Computed values

* Sr$_{2}$AlTe$_{4}$ (#11): r²SCAN+rVV10 Fermi-level DOS projected onto Sr 4d orbitals (per eV per Sr atom) 0.011, Fermi-level DOS projected onto Al 3p orbitals (per eV per Al atom) 0.014, Fermi-level DOS projected onto Te 5s orbitals (per eV per Te atom) 0.005, Fermi-level DOS projected onto Te 5p orbitals (per eV per Te atom) 0.088
* CaPd$_{2}$Si (#62): r²SCAN Fermi-level DOS projected onto Ca 3d orbitals (per eV per Ca atom) 0.25, Fermi-level DOS projected onto Pd 4d orbitals (per eV per Pd atom) 0.20, Fermi-level DOS projected onto Si 3p orbitals (per eV per Si atom) 0.52
* MgAu$_{3}$Zn (#11): r²SCAN Fermi-level DOS projected onto Au 5d orbitals (per eV per Au atom) 0.049, Fermi-level DOS projected onto Zn 3d orbitals (per eV per Zn atom) 0.004
* NaIr$_{3}$B$_{2}$ (#191): r²SCAN Fermi-level DOS projected onto Ir 5d orbitals (per eV per Ir atom) 0.59, Fermi-level DOS projected onto B 2p orbitals (per eV per B atom) 0.12